Calculated properties

hexagonal lanthanum(III) oxide in P-3m1, copper dopant on a lanthanum site, charge -1, spin 1/2, about Cs symmetry, nucleus: La with 7 O at 2.33 to 2.95 Å, 4.01 Å from the atom with the most spin; DD-PBE0 on HSE06 geometries (remark: hardly checked against measurements for such a metal; the isotropic part lacks core polarization); A_iso(¹³⁹La): 5.84 MHz; anisotropic HF constant b of ¹³⁹La (defined by A∥ = a + 2b): 1.87 MHz
monolayer AlInSSe2 in the α-In2Se3 structure (bottom to top: Se-Al-S-In-Se), relaxed from a polar start, tetrahedral metal below and octahedral metal above; r2SCAN+rVV10; lattice constant: 3.872 Å